Calculated properties

compound; space group; system; functional; remark; reduction of the lattice thermal conductivity at 300 K [%]; added thermal resistivity at 300 K [m K/kW]
3C-silicon carbide; -; Li atom occupying a C lattice site (Li(C)), Q = +1 e, N_unpaired = 2, Li shifted off the lattice site (quasi-interstitial with adjacent vacancy), free-carrier scattering omitted, N_defect = 1 x 10^20 cm^-3; PBEsol (partly with r2SCAN force constants) + T-matrix and Boltzmann transport; "the same calculation in r2SCAN missed its lab check on dopants that give free carriers; the defect's scattering is probably a little low; leaves out scattering by the defect's spin or reorientation; may not be converged in the phonon mesh; from a small supercell, whose images affect the defect strongly; rough, as an atom is too loosely held to be harmonic; sensitive to a small gap between the defect's levels"; 84; 11
wurtzite ZnO; P63mc; Co on Zn's site, charge +1, 4 unpaired electrons, no free-carrier scattering, 1e20 defects/cm³, averaged over directions; HSE06 (partly with r2SCAN force constants) + T-matrix and Boltzmann transport; "the same calculation in r2SCAN missed its lab check on dopants that give free carriers; the defect's scattering is probably a little low; leaves out scattering by the defect's spin or reorientation; the change in the bonds probably reaches beyond the atoms calculated"; 9.2; 1.9
cubic indium arsenide; F4̄3m, cubic; Cd atom occupying an In lattice site (Cd(In)), q = -1, defect density 1×10²⁰ cm⁻³, without phonon-carrier scattering; HSE06 (partly with r2SCAN force constants) + T-matrix and Boltzmann transport; "the same calculation in r2SCAN missed its lab check on dopants that give free carriers; the defect's scattering is probably a little low"; 17; 7.6
zinc-blende GaSb; F-43m; interstitial Mg, charge +2, no free-carrier scattering, 1e20 defects/cm³; PBEsol (partly with r2SCAN force constants) + T-matrix and Boltzmann transport; "the same calculation in r2SCAN missed its lab check on dopants that give free carriers; the defect's scattering is probably a little low; the host's gap nearly or wholly closes in this functional"; 22; 9.5